Computed values

Compound	Symmetry	Functional	Result
WC-type ZrSe	P-6m2	r2SCAN	luminous transmittance in daylight (10 nm film) 28 %; −Re(ε)/Im(ε) at a wavelength of 633 nm 0.00; power reflection coefficient at 633 nm 48 %; difference in reflectivity between polarization directions at a wavelength of 633 nm 8 points; imaginary part of the interband dielectric function averaged over 800–2500 nm 16.7; ⟨σ_abs⟩/V over the 700–1350 nm band for a small sphere in H₂O 3.3 μm² per μm³
MoSi2-type FeAl2	I4/mmm	r2SCAN	luminous transmittance in daylight (10 nm film) 16 %; −Re(ε)/Im(ε) at a wavelength of 633 nm 0.00; power reflection coefficient at 633 nm 52 %; difference in reflectivity between polarization directions at a wavelength of 633 nm 3 points; redness minus yellowness (a* − b*) 2.7
Cu2ZnGeTe4	I-42m	r²SCAN+rVV10	luminous transmittance in daylight (10 nm film) 51 %; −Re(ε)/Im(ε) at a wavelength of 633 nm 0.00; power reflection coefficient at 633 nm 29 %; difference in reflectivity between polarization directions at a wavelength of 633 nm 0 points; imaginary part of the interband dielectric function averaged over 800–2500 nm 7.8; ⟨σ_abs⟩/V over the 700–1350 nm band for a small sphere in H₂O 4.8 μm² per μm³
Ge2TeSe	Pm	r²SCAN+rVV10	luminous transmittance in daylight (10 nm film) 11 %; −Re(ε)/Im(ε) at a wavelength of 633 nm 0.00; power reflection coefficient at 633 nm 63 %; difference in reflectivity between polarization directions at a wavelength of 633 nm 6 points; imaginary part of the interband dielectric function averaged over 800–2500 nm 20.3; ⟨σ_abs⟩/V over the 700–1350 nm band for a small sphere in H₂O 1.7 μm² per μm³
ZnSiBi2	I-42d	r²SCAN+rVV10	luminous transmittance in daylight (10 nm film) 27 %; −Re(ε)/Im(ε) at a wavelength of 633 nm 0.00; power reflection coefficient at 633 nm 42 %; difference in reflectivity between polarization directions at a wavelength of 633 nm 1 points; redness minus yellowness (a* − b*) -2.4
KAuTe	P63/mmc	r2SCAN	luminous transmittance in daylight (10 nm film) 65 %; −Re(ε)/Im(ε) at a wavelength of 633 nm 0.00; power reflection coefficient at 633 nm 23 %; difference in reflectivity between polarization directions at a wavelength of 633 nm 12 points
TiS5	Cmcm	r²SCAN+D4	luminous transmittance in daylight (10 nm film) 35 %; hyperbolic bandwidth 0.00 eV; C* (CIE L*C*h) 5; color coordinate L* 69; a* value -5; CIELAB b* 1
BaSb3O6	R-3	r2SCAN	luminous transmittance in daylight (10 nm film) 85 %; −Re(ε)/Im(ε) at a wavelength of 633 nm 0.00; power reflection coefficient at 633 nm 14 %; difference in reflectivity between polarization directions at a wavelength of 633 nm 6 points
SmAuSn	P63mc	r2SCAN	luminous transmittance in daylight (10 nm film) 14 %; −Re(ε)/Im(ε) at a wavelength of 633 nm 0.00; power reflection coefficient at 633 nm 57 %; difference in reflectivity between polarization directions at a wavelength of 633 nm 1 points
Bi5Fe2O12	C2/m	r2SCAN	luminous transmittance in daylight (10 nm film) 51 %; −Re(ε)/Im(ε) at a wavelength of 633 nm 0.00; power reflection coefficient at 633 nm 31 %; difference in reflectivity between polarization directions at a wavelength of 633 nm 6 points; imaginary part of the interband dielectric function averaged over 800–2500 nm 3.5; ⟨σ_abs⟩/V over the 700–1350 nm band for a small sphere in H₂O 3.9 μm² per μm³